DFT results

compound; symmetry; experiment; theory; remark; formation energy [eV per atom]
Zr6PdSi2; P-62m; -; HSE; -; -0.65
MoPt2Zn; P4/mmm; -; vdW-DF-cx; -; -0.50
BiSF; P3m1; -; RPA@r2SCAN; -; -1.30
Rb2PbCl6; Fm-3m; formation enthalpy = -1293 kJ/mol (single crystal, 298 K); r²SCAN; -; -1.57
BeZn3S4; P-43m; -; WC; doubtful: it includes the strain energy of another functional's geometry; -0.88
Rb2GaScO4; P2/m; -; DFT-LDA; doubtful: it includes the strain energy of another functional's geometry; -2.48
InAl3AsP3; R3m; -; rMS-RPBEl; doubtful: it includes the strain energy of another functional's geometry; -0.49
Ti6Mn4FeRu; I4/mmm; -; GGA-PBEsol; -; -0.40
ScPd2Sb; I4/mmm; -; rev-vdW-DF2; doubtful: it includes the strain energy of another functional's geometry; -0.76
KBiTe2; R-3m; -; GGA-PBEsol; -; -0.60
Sc2TiAl; Fm-3m; -; r²SCAN; doubtful; -0.25
MgZn2Se3; P31m; -; AM05; -; -0.83
Al5N4As; I-4m2; -; DFT-LDA; doubtful: it includes the strain energy of another functional's geometry; -1.40
TiV2C2; R-3m; -; GGA-PBEsol; -; -0.70
TiHfNiAu; P4mm; -; DFT-LDA; -; -0.42
CaWO4; I41/a; formation enthalpy = -1645.2 kJ/mol (single crystal, 298 K); HSE; doubtful: it includes the strain energy of another functional's geometry; -2.67
Mn2PtGe; P4/mmm; -; SCAN; doubtful: it includes the strain energy of another functional's geometry; -0.42
AuSbSn; F-43m; -; N12; -; -0.07
Ba3In3Ge2SbO14; P321; -; r²SCAN; -; -2.23
SrCuGe3; I4mm; -; rev-vdW-DF2; -; -0.33
Mg2ZrN2; P-3m1; -; HSE; -; -1.09
CdHg3Te4; P-4m2; -; PET-MAD-S 1.6 (machine-learned potential); -; -0.30
BaSrAuBi; F-43m; -; r2SCAN+rVV10; -; -1.00
Y3Zn; P4/mmm; -; DFT-LDA; -; -0.18